First-principles data

rhombohedral Mg5Y (R32) was studied in MGGAC, where its average DOS within approximately ±0.4 eV of the Fermi level equals 0.475 states/eV per atom.